DFT results

| crystal | symmetry | case | theory | result |
|---|---|---|---|---|
| BaGa | #166 | +3% axial strain in the [11-20] direction | LDA | elastic strain energy 4.245 meV atom⁻¹; uniaxial stress (+ tensile, − compressive) 1.457 GPa |
| VMo | #221 | - | HSE12s | DOS within ~0.2 eV of EF 0.524 states/eV per atom; avg. Fermi velocity vF 8.338 10⁵ m/s |